Crystal, System, Method, Remark, Result
"missing O atom near the interface of amorphous SiO2 with amorphous InGaZnO4, atomistic model 2", 1.2 Å into the a-InGaZnO4 from interface 1, TASK, one site in one model; one charge is only metastable; the defect moves or rebonds away from this site; a lower state of another sort isn't counted; an unsure charge correction; a lower structure may be missing; the same calculation in HSE06 missed its lab check, transition level above valence band of amorphous InGaZnO4 (+2/+1) 4.04 eV
"substitutional carbon (C_O) near the interface in an amorphous HfO2-on-InGaZnO4 stack, both layers amorphous", 3.1 Å into the a-InGaZnO4 from interface 1, TASK, one site in one model; a metastable level in HSE06; the glass itself may hold the carrier; includes a wider rearrangement of the stack; its depth differs with its charge; the same calculation in HSE06 missed its lab check, transition level above valence band of amorphous InGaZnO4 (+4/+3) 2.27 eV; transition level above valence band of amorphous InGaZnO4 (+3/+2) 2.07 eV
"C substituting for O, with H added, near the a-Al2O3/a-InGaZnO4 interface", 0.1 Å into the a-InGaZnO4 from interface 2, r2SCAN, one site in one model; one charge is only metastable; the glass itself may hold the carrier; the passivant doesn't stay bonded at the defect; its depth differs with its charge; the same calculation in HSE06 missed its lab check, transition level above valence band of amorphous InGaZnO4 (+1/0) 1.84 eV